1. Cd$_{2}$MgSe$_{2}$Te [P3m1, no. 156]: HSE06+BSE median energy of the optical transitions 4.637 eV
2. α-WB: optB88-vdW (remark: doubtful: it includes the strain energy of another functional's geometry) formation energy -0.33 eV per atom; vs measured: formation enthalpy -66.1 kJ/mol (tetragonal, 298 K)